Mg2ZnO3 [I4/mmm], +1.2% uniaxial strain along [110] | G0W0+BSE | BSE refractive index at 589 nm 1.866
γ-silicon nitride | HSE06+BSE | BSE refractive index at 589 nm 2.260; vs experimental value: Si3N4 (amorphous): refractive index = 2.072 (at 400 nm)
tetragonal ZnInAlS4 [I-4, no. 82] | HSE06+BSE | BSE refractive index at 589 nm 2.551
monoclinic InAl3N4 [Pm, no. 6], +2% biaxial strain parallel to (010), zero out-of-plane strain | HSE06+BSE | BSE refractive index at 589 nm 2.386
tetragonal MgZnO2 [P4/nmm, no. 129] | HSE06+BSE | BSE refractive index at 589 nm 1.991
tetragonal HfSn3O8 [P-4m2, no. 115], uniaxial [001] strain of -0.5% | HSE06+BSE | BSE refractive index at 589 nm 1.970
orthorhombic GeSiO4 [Cmmm, no. 65], under biaxial strain of +1% in the (001) plane | HSE06+BSE | BSE refractive index at 589 nm 1.958
Lu2Hf2O7 [C2/m], on the lattice of La2Hf2O7 | HSE06+BSE | BSE refractive index at 589 nm 1.968